Computed values

## amorphous InGaZnO4 (cooled at 3 K/ps), O atom (bonded to 3 Ga; 2.92 Å from the defect) at an O vacancy (charge +2; the missing O was bonded to 3 Ga; nearest metals Ga at 1.7 Å, Ga at 2.1 Å, Ga at 2.7 Å, Ga at 2.7 Å and In at 3.3 Å)
HSE06 on r2SCAN geometries results
remark: such values missed their lab check; a learned potential made the glass; includes a lasting rearrangement of the glass
quadrupole coupling C_Q of ¹⁷O: 5.25 MHz

## a-InGaZnO (In:Ga:Zn = 3:1:1), O atom (bonded to 2 In, 1 Ga and 1 Zn; 2.89 Å from the defect) at interstitial H (charge -1; as H on metal; nearest metals Zn at 1.7 Å, In at 1.9 Å, In at 3.0 Å, In at 3.3 Å and Ga at 3.4 Å)
HSE06 on r2SCAN geometries results
remark: such values missed their lab check; a learned potential made the glass; usually not the lowest form at this charge
quadrupole coupling C_Q of ¹⁷O: 3.20 MHz

## a-InGaZnO (In:Ga:Zn = 4:1:1), O atom (bonded to 4 In; 3.96 Å from the defect) at an O vacancy holding one H (charge -1; as H on metal; the missing O was bonded to 4 In; nearest metals Ga at 1.7 Å, In at 1.7 Å, In at 1.8 Å, In at 3.2 Å and Zn at 3.6 Å)
r2SCAN results
remark: such values missed their lab check; a learned potential made the glass; it may ionize in a larger cell; metals trap two of the electrons, and in HSE06 such forms are almost never as stable as charge +1
quadrupole coupling C_Q of ¹⁷O: 1.81 MHz
field-gradient asymmetry η: 0.41

## a-InGaZnO (In:Ga:Zn = 2:1:1), O atom (bonded to 2 In and 2 Zn; 2.62 Å from the defect) at an O vacancy holding one H (charge +1; as H on metal; the missing O was bonded to 1 In, 1 Ga and 2 Zn; nearest metals In at 1.9 Å, Zn at 2.0 Å, Zn at 2.1 Å, Ga at 2.2 Å and Ga at 3.6 Å)
HSE06 on r2SCAN geometries results
remark: such values missed their lab check; a learned potential made the glass
quadrupole coupling C_Q of ¹⁷O: -2.60 MHz